Simulation summary

compound  symmetry  case  method  remark  result
Co$_2$Ni$_2$Si$_7$Ge  Fmm2  $\mathrm{B_{i}}^{0}$, periodic cell with 24 atoms  r2SCAN meta-GGA  -  electronic density of states near the Fermi level (within about 0.4 eV) 0.192 states/eV per atom
Th$_3$Al$_2$  P4/mbm  $\mathrm{V_{Th}}^{0}$ (6-fold site), periodic cell with 30 atoms  r2SCAN meta-GGA  -  electronic density of states near the Fermi level (within about 0.4 eV) 1.082 states/eV per atom
SrAlSi  P-6m2  -  DFT (PBE)  -  electronic density of states near the Fermi level (within about 0.4 eV) 0.388 states/eV per atom
costibite CoSbS  Pmn2$_1$  $\mathrm{S_{Co}}^{0}$, periodic cell with 24 atoms  DFT (PBEsol)  -  electronic density of states near the Fermi level (within about 0.4 eV) 0.304 states/eV per atom
TiNbC$_2$  R$\bar{3}$m  $\mathrm{N_{C}}$, 1-in-14 replacement  r2SCAN meta-GGA  -  electronic density of states near the Fermi level (within about 0.4 eV) 0.313 states/eV per atom
Sn  P6$_3$/mmc  $\mathrm{P_{Sn}}$ (site 1 of 2), 3.12% P doping  DFT-LDA  -  electronic density of states near the Fermi level (within about 0.4 eV) 0.130 states/eV per atom
A15 Nb$_3$Ir  -  $\mathrm{Au_{Ir}}$, 1-in-8 replacement  r2SCAN meta-GGA  -  electronic density of states near the Fermi level (within about 0.4 eV) 0.722 states/eV per atom
Ni5Al3  Cmmm  Cu substituting for Ni (next to 6 Al and 7 Ni), under -2% of biaxial strain in the (001) plane ({110} on the underlying tetragonal axes), 20% Cu  DFT-LDA  -  electronic density of states near the Fermi level (within about 0.4 eV) 0.455 states/eV per atom
WTiO$_4$  P$\bar{4}$2$_1$m  -  DFT (PBE)  -  electronic density of states near the Fermi level (within about 0.4 eV) 0.507 states/eV per atom
CrNbS$_4$  P$\bar{6}$m2  -  DFT-LDA  doubtful: a missing or small moment may come from starting with too little spin, or none  electronic density of states near the Fermi level (within about 0.4 eV) 0.454 states/eV per atom
V$_2$NbN$_3$  P$\bar{6}$m2  $\mathrm{Vac_{N}}^{0}$ (next to 3 Nb and 3 V), periodic cell with 24 atoms  DFT (PBE)  -  electronic density of states near the Fermi level (within about 0.4 eV) 0.379 states/eV per atom
RuPtO$_4$  Cmmm  $\mathrm{F_{O}}$ (next to 1 Pt and 2 Ru), 1-in-16 replacement  DFT (PBE)  -  electronic density of states near the Fermi level (within about 0.4 eV) 0.545 states/eV per atom
NbWS3Se  P3m1  Sb substituting for W, 1 in 4  GFN1-xTB (tight binding)  doubtful: it relaxed to a cell whose proportions differ from the given one's by over 8%  electronic density of states near the Fermi level (within about 0.4 eV) 0.686 states/eV per atom
NbVO$_4$  F222  -  SCAN  -  electronic density of states near the Fermi level (within about 0.4 eV) 0.259 states/eV per atom; electron spin polarization in an energy window around E$_F$ 81.99 %; largest atomic spin magnetic moment 1.742 Bohr magnetons
YTh3  Pm-3m  Sr substituting for Th, 1 in 24  r²SCAN+D3(BJ)  -  electronic density of states near the Fermi level (within about 0.4 eV) 1.448 states/eV per atom
WTi$_3$C$_4$  R$\bar{3}$m  $\mathrm{Hf_{Ti}}$ (site 2 of 2), 1-in-12 replacement  r²SCAN+SOC  -  electronic density of states near the Fermi level (within about 0.4 eV) 0.257 states/eV per atom
Mo$_3$Al$_8$  C2/m  $\mathrm{V_{Mo}}^{0}$ (11-fold site), periodic cell with 33 atoms  r²SCAN+D3(BJ)-ATM  -  electronic density of states near the Fermi level (within about 0.4 eV) 0.249 states/eV per atom
Ta2WMoSe8  Pmm2  neutral Se vacancy (next to 2 Mo and 1 Ta), 24-atom cell  vdW-DF-C09  doubtful  electronic density of states near the Fermi level (within about 0.4 eV) 0.448 states/eV per atom
Bi$_2$O$_2$Te  Fmmm  -  PBE+D3  -  electronic density of states near the Fermi level (within about 0.4 eV) 0.067 states/eV per atom; highest Γ-point phonon frequency of the simulation cell 439.0 cm-1
PtCoO$_2$  R$\bar{3}$m  -  WC  -  electronic density of states near the Fermi level (within about 0.4 eV) 0.270 states/eV per atom
LaPd2Zn  P63/mmc  -  DFT (PBEsol)  -  electronic density of states near the Fermi level (within about 0.4 eV) 0.452 states/eV per atom
GePbSi$_2$C$_3$Sn  Pm  -  DFT-LDA  -  electronic density of states near the Fermi level (within about 0.4 eV) 0.054 states/eV per atom; E$_{mix}$ (ref. GeSi$_3$C$_3$Sn and GePb$_3$C$_3$Sn, both Pmm2) 62.51 meV/atom
TiPdSi$_2$  Pmc2$_1$  -  optB88-vdW  -  electronic density of states near the Fermi level (within about 0.4 eV) 0.460 states/eV per atom
Re$_2$MoO$_9$  Cmmm  $\mathrm{Mo_{Re}}^{0}$, periodic cell with 24 atoms  DFT (PBE)  doubtful  electronic density of states near the Fermi level (within about 0.4 eV) 0.220 states/eV per atom